When the phosphorus–phosphorus complex (P(Si)–P(Si)) in alpha-quartz SiO2 (P3221) (overall spin moment 1 μB when the defect charge is -1, 0 μB when it is -2, metastable arrangement when it is -2) is calculated with DD-r2SCAN (remark: one charge is never the lowest (negative U); it has rearranged away from the named sites; such values missed their lab check), the Franck–Condon shift d_FC in charge state -1, from the geometry of charge state -2 is 2.46 eV and the Franck–Condon shift d_FC in charge state -2, from the geometry of charge state -1 is 2.89 eV. We ran rev-vdW-DF2//r2SCAN+rVV10 on the reaction O-H* + O-SiH3* → (O)2SiH2* + H2 (later ligand exchange; following O-H* + SiH3(NiPr2) → O-SiH3* + HNiPr2; the grafted Si is bonded to one O of the surface) on hydroxylated monoclinic HfO2(001), with 7.6 bridging OH per nm² (1.06 nm² cell) (remark: not checked against measurements) and found that its ΔE_rxn to the separated products at the best site found is -0.63 eV.